DFT results

Eu4Sb2O (I4/mmm) by r2SCAN meta-GGA -> modulus of rigidity (G) 31.5 GPa, Young's modulus of elasticity 78 GPa
CaTa2B6 (P6/mmm) by DFT (PBE) -> modulus of rigidity (G) 225.8 GPa, Young's modulus of elasticity 516 GPa